Calculated properties

## β-Si₃N₄(0001) slab terminated by 6.0 NH₂ and 6.0 NH per square nanometer of surface, F atom (in F5H5HfN3W; bonded to W) of the adsorbed product of the step Hf-N-H* + WF6 → Hf-N-WF5* + HF (earlier: HfCl4 binds at N-H and loses Cl as HCl, then NH3 replaces the grafted group's Cl with NH2, releasing HCl (three times)), coverage 0.67 per nm²
HSE06 ΔSCF on r2SCAN+rVV10 geometries results
remark: its lab check passed, but had no case like this; the product may have lower forms
F 1s binding energy (referenced to the vacuum level of the adsorbate-free surface, calibrated to one measured line): 687.55 eV

## gas-phase dissociative ionization e⁻ + nOctSH → CH3CH2CH2CH2CH2CH2CH2CH2 + SH⁺ + 2 e⁻, parent molecule: 1-octanethiol
PBE0-D3(BJ)//ωB97X-D3(BJ) results
remark: not checked against measurements
thermodynamic energy threshold E_thr at 0 K: 13.46 eV

## gaseous MoOCl, name: chlorooxomolybdenum
PBE0-D3(BJ)//ωB97X-D3(BJ) results
remark: not checked against measurements
vertical IE: 8.52 eV
adiabatic ionisation energy: 8.33 eV
vertical electron affinity: 1.25 eV

## H₂* → 2 H* on Ru(10-15)
RPBE//rev-vdW-DF2 results
remark: it probably has a faster way to split
Ea from the adsorbed reactant: 0.13 eV
ETS relative to the gas-phase reactant: -0.28 eV

## the gas-phase dissociative electron attachment e⁻ + EtSH → CH2CH2SH⁻ (as loosely held pieces) + H, parent molecule: ethanethiol
CCSD(T)//ωB97X-D3(BJ) results
remark: not checked against measurements
thermodynamic energy threshold E_thr at 0 K: 2.16 eV

## Si0.5Ge0.5(100)-(2×1), with one F on each dimer atom, etch step F2(g) → F (on a further Si) + F (on the site's own Si and its neighbour Ge), with the surface's Si-Ge parted (the first reaction of F2 near the Si-Si back bond of (*Ge)(*GeF)(*Si)SiF), at a site with one Si that starts bonded to F at 1.59, Si at 2.35, Ge at 2.39 and Ge at 2.47 Å, 1.22 nm² cell
r2SCAN+rVV10 results
remark: one random arrangement of the alloy
μ⊥(products adsorbed) − μ⊥(initial surface) per cell, positive toward the vacuum: -0.01 e Å

## W/Cu(100), single adatom at a close-packed step
transition-state theory on RPBE with r2SCAN+rVV10's prefactor results
remark: the same calculation in r2SCAN+rVV10 missed its lab check on barriers; the adatom is metastable, as it's lower once it enters or rearranges the surface; functionals disagree on its spin; the prefactor is assumed, and may be tenfold off
per-path rate constant for adatom hopping on the terrace at 25 °C: 94000 s⁻¹
per-path rate constant for adatom hopping on the terrace at 100 °C: 2.9e+06 s⁻¹
per-path rate constant for adatom hopping on the terrace at 250 °C: 1.4e+08 s⁻¹
per-path rate constant for adatom hopping on the terrace at 400 °C: 1.2e+09 s⁻¹

## ALD surface step NH₃* + O* → NH₂* + OH* on Rh(111) with 9.9 nm⁻² of preadsorbed O, 1.01 nm² cell
rev-vdW-DF2 results
remark: this method missed its lab check on clean surfaces' barriers; the layer rearranges into a higher form than its reference, and a lower one may exist; the search may have missed a lower arrangement of the layer
activation energy relative to the separately adsorbed reactants: 1.31 eV
reverse activation barrier from the separately adsorbed products: 0.68 eV
ΔETS relative to the clean surface (gas-phase reference for both): 1.61 eV

## alpha-GaN, silicon incorporated on the nitrogen sublattice (SiN), charge 0, spin 1/2, about C1 symmetry, nucleus: Ga with 3 N at 1.93 to 1.96 Å and 1 Si at 2.23 Å, 2.23 Å from the atom with the most spin
r2SCAN on HSE06 geometries results
remark: the isotropic part lacks core polarization; in a test radical the isotropic part was over 25% off the all-electron value
isotropic hf interaction constant a of ⁶⁹Ga: 23.2 MHz
b(⁶⁹Ga) (axial hf term, A∥ = a + 2b): 15.8 MHz

## the aqueous cleavage of the Hf-N bond of Hf(OH)3-NHHf(OH)3 (a cluster model of the oxidised surface of a nitride of Hf) by OH⁻, 3 further explicit waters, etchant at 1 mol/L, hydrolysis
r2SCAN-D4/SMD//B3LYP-D4 results
remark: this method missed its lab check; includes the metal's uptake of water; the metal may hold too few waters; forms with a further bridge, which can be much lower, were left out
relative Gibbs energy of the pre-reactive complex (25 °C, separated reactants as zero): -171.4 kJ mol⁻¹
ΔGTS relative to the free reactants for Hf–N bond scission at 25 °C: -129.7 kJ mol⁻¹
ΔG of the product complex vs. separated reactants (25 °C): -200.8 kJ mol⁻¹

## native-oxide model for ruthenium consisting of a disordered RuO₂ layer on Ru(0001) with 3.8 OH per square nanometre, reaction [C6H5N]H* + Hf(NMe2)4 → [C6H5N]Hf(NMe2)3* + HNMe2 (Hf(NMe2)4 = tetrakis(dimethylamido)hafnium) at a full inhibitor layer of aniline (bound by aniline + OH* → C6H6N* + H2O; 3.8 per nm²), less one molecule per cell,, 1.57 nm² cell, gas at 10 Pa
transition-state theory on r2SCAN+rVV10 results
remark: not checked against measurements; its electronic state is in doubt; one patch of a glass that a learned potential made; with estimated vibrations
Arrhenius activation energy of the reaction from the adsorbed state at 250 °C: 0.65 eV
log10 A (s⁻¹), reaction from the adsorbed state, 250 °C: 10.0
log10 of the surface reaction rate constant relative to the adsorbed state, k in s⁻¹, T = 250 °C: 3.8
lg(k_rev/s⁻¹), T = 250 °C: 1.5
lg of the reactive collision probability at the surface at 250 °C: -6.7

## C DB with three Si nearest neighbours near the interface of SiO₂/4H-SiC, polar faces, 0.8 Å into the 4H-SiC from interface 2, the C face, (000-1), of 4H-SiC against SiO2, total charge 0, reaction: C• + H2O → C-OH + H
RPBE results
remark: one path at one site in one model; not checked against measurements
initial-state energy, EIS, with the lone neutral dangling bond and H₂O in the gas phase as the energy zero: 1.17 eV
ΔETS vs. DB⁰ + H₂O(g): 3.38 eV
energy of the final state with respect to the neutral dangling bond plus free H₂O: 2.65 eV

## reaction Al(N(CH3)2)(Cp)* → Al(Cp)* + N(CH3)2* on Al-terminated θ-CuAl2(001)
harmonic transition-state theory on RPBE//rev-vdW-DF2 results
log10(kf/s⁻¹) at 200 °C: 6.3
log10(kf/s⁻¹) at 300 °C: 7.6
log10(kf/s⁻¹) at 400 °C: 8.5
log10 of the site-normalized backward rate constant in s⁻¹ at unit coverages, 300 °C: 8.7

## [PtCl₂(OH)₂(H₂O)₂](aq), octahedral, singlet
B3LYP-D4/C-PCM with 12 explicit outer waters results
mean length of the Pt–Cl bonds: 2.352 angstrom
mean Pt–O(hydroxo) distance: 1.993 angstrom
mean Pt–O(aqua) distance: 2.079 angstrom
hydrogen-bond number NHB (donor: solute, acceptor: outer waters): 6
number of solute–outer water hydrogen bonds with the solute as acceptor: 6

## Ti substituting for one W atom at a depth of 1.5 Å in W(100)
rev-vdW-DF2 results
height of Ti relative to the top atomic plane of the clean surface: -1.51 angstrom
displacement Δr of Ti from its nominal lattice site: 0.03 angstrom
r(Ti–nearest W): 2.49 angstrom
AIM atomic charge q_Ti: 1.04 e
maximum atomic displacement d_max in the host: 0.04 angstrom

## gaseous bis(1-dimethylamino-2-methyl-2-propoxo)germanium (Ge(dmamp)2), C atom (bonded to 2 H, N and C; C-N 1.46 Å, C-C 1.54 Å), isolated molecule
HSE06 ΔSCF on r2SCAN+rVV10 geometries results
C 1s CEBE (vs. vacuum, calibrated to one measured line): 290.73 eV
C 1s CLS relative to C coordinated to 4 H in an isolated CH₄ molecule: -0.11 eV

## a-SiO₂ with a surface OH coverage of 4.1 per nm², tricarbonyl(trimethylenemethane)ruthenium adsorbed on a full inhibitor layer of 2,2,6,6-tetramethyl-3,5-heptanedione (enol) (bound by Hthd + OH* → C11H19O2* + H2O; 1.4 per nm²), 1.45 nm² cell
ωB97M-V//r2SCAN+rVV10 results
remark: not checked against measurements; one patch of a glass that a learned potential made; the reference layer relaxed to a lower form; the slab has a lower form
molecular adsorption energy (negative if bound): -0.59 eV

## Re (P6₃/mmc), slip by 1/3[-12-10] on the (10-10) plane
PBEsol on r2SCAN geometries results
remark: not checked against measurements
γus (normal relaxation only): 1020 mJ/m²

## gas-phase reaction Ti(iBu)4 → Ti(iBu)3 + iBu
ωB97M-V//PBE0-D3(BJ) results
bond strength as the dissociation enthalpy at T = 298 K: 248.5 kJ mol⁻¹
ΔGr at 298 K and 1 bar: 186 kJ mol⁻¹
ΔGr at 500 K and 1 bar: 141 kJ mol⁻¹
ΔGr at 700 K and 1 bar: 96 kJ mol⁻¹

## vacancy-compensated Ga-doped Hf₀.₅Zr₀.₅O₂ (monoclinic, P21/c) with 12.5% Ga on cation sites and 3.12% vacancies on O sites, clamped to the polar phase's (111) plane at +2% biaxial strain, in its own lowest orientation, one quasi-random Hf14Zr14Ga4O62 cell
GGA-PBEsol results
remark: not checked against measurements
pseudocubic short-axis length: 4.911 angstrom
intermediate pseudocubic lattice constant: 5.124 angstrom
length of the longest pseudocubic cell edge: 5.309 angstrom

## surface-bound CH₃O on silicon-terminated tetragonal MoSi₂(112)
rev-vdW-DF2 results
remark: this method missed its lab check
formation energy w.r.t. CH₄(g) + H₂O(g) + H₂(g): -0.33 eV

## MgO (Fm-3m), B on Mg's site, charge -1, B relaxed off the site, no free-carrier scattering, 1e20 defects/cm³
HSE06 (partly with r2SCAN force constants) + T-matrix and Boltzmann transport results
remark: the same calculation in r2SCAN missed its lab check on dopants that give free carriers; the defect's scattering is probably a little low
LTC at 300 K with the defect modelled solely by changes in interatomic force constants: 36.5 W/(m K)

## AlB₂ (P6/mmm)
TASK results
remark: not checked against measurements
ballistic-limit conductance per cross-sectional area, current crossing the (0001) plane: 0.967 ×10¹⁵ S/m²
ballistic-limit conductance per cross-sectional area, current crossing the (10-10) plane: 0.691 ×10¹⁵ S/m²
ballistic-limit conductance per cross-sectional area, current crossing the (11-20) plane: 0.660 ×10¹⁵ S/m²
ballistic-limit conductance per cross-sectional area, current crossing the (10-11) plane: 0.768 ×10¹⁵ S/m²
ballistic conductance per area, mean over all planes: 0.767 ×10¹⁵ S/m²

## single Mn atom on free-standing graphene with a six-atom vacancy (one ring removed) whose 6 edge atoms are each terminated by one F, where it lands
r2SCAN+rVV10 results
remark: this method missed its lab check
magnitude of z relative to the sheet midplane: 1.98 angstrom

## gas-phase reaction SnCl3(NHiPr) → SnCl3(NH2) + propene
ωB97M(2)//PBE0-D3(BJ) results
remark: not checked against measurements
one-step enthalpic barrier at 298 K: 293.9 kJ mol⁻¹

## bixbyite In2O3 (Ia-3), Nb on In's site, C2-symmetric In site, charge +2
r²SCAN results
minimum principal value of the onsite force-constant tensor Φii of the niobium atom: 26.7 eV/Å²
on-site force constant of Nb along the intermediate principal axis: 29.0 eV/Å²
maximum principal value of the onsite force-constant tensor Φii of the niobium atom: 30.5 eV/Å²

## gas-phase dissociation ZnMe(OPh) → ZnMe + OPh
ωB97M-V//ωB97X-D3(BJ) results
remark: not checked against measurements
BDE at 0 K: 3.17 eV

## LiIn (Fd-3m), r2SCAN structure
PBEsol + Boltzmann transport with a constant relaxation time results
remark: the same calculation in r2SCAN missed its lab check on Hall coefficients for a constant mean free path; the lattice has imaginary phonons at 295 K in one or more functionals; the mean Hall coefficient's sign depends on the scattering that is assumed
ordinary Hall coefficient for ωcτ ≪ 1 at 295 K (RH < 0 for electrons): 18.8 ×10⁻¹⁰ m³/C

## alpha-Al₂O₃ (R-3c), migration of the bromine interstitial, path: the lowest for long-range travel, charge -1
GGA-PBEsol results
remark: not checked against measurements
E_mig: 1.29 eV
activation volume for migration (positive when the barrier increases with pressure): -1.7 Å3
strain derivative of the migration barrier for biaxial strain in the (001) plane (tensile positive): 62 meV/%
lower limit over orientations of the slope of hopping barrier versus tensile strain, uniaxial loading along [100]: -4 meV/%
max. dE_m/dε over orientations (uniaxial stress ∥ [100], tensile ε > 0): 58 meV/%

## unpassivated a-HfO₂ slab without adsorbates, reaction HfCl4 → HfCl3* + Cl*, 1.19 nm² cell, gas at 10 Pa
transition-state theory on optB88-vdW//r2SCAN+rVV10 results
remark: r2SCAN+rVV10 missed its lab check on sticking probabilities; an unconfirmed saddle; one patch of a glass that a learned potential made; other bonds change too; with estimated vibrations
lg(k_rev/s⁻¹), T = 250 °C: 10.1

## 5-layer stack of WS2 in AbA CaC AbA BaB AcA stacking, sites lettered from the bottom, anions in capitals
rev-vdW-DF2 results
remark: not checked against measurements
interlayer gap d between layers 1 and 2 from the bottom, measured between facing atomic planes: 3.051 angstrom
interlayer gap d between layers 2 and 3 from the bottom, measured between facing atomic planes: 3.050 angstrom
interlayer gap d between layers 3 and 4 from the bottom, measured between facing atomic planes: 3.055 angstrom
interlayer gap d between layers 4 and 5 from the bottom, measured between facing atomic planes: 3.051 angstrom

## dimer-reconstructed Ge(100)-(2×1) surface with each dimer atom capped by one Cl, etch step (*Ge)2GeCl2 + Cl(g) → (*Ge)GeCl3 + *Ge• (Cl• breaking the Ge-Ge back bond; once the site has reacted with 1 Cl2), 1.28 nm² cell
rev-vdW-DF2//r2SCAN+rVV10 results
remark: not checked against measurements; includes the strain of a crowded layer; its electronic state is in doubt; the path was followed in a higher electronic state; without the halogen atom's spin-orbit coupling
product energy with respect to the separated reactants: -2.22 eV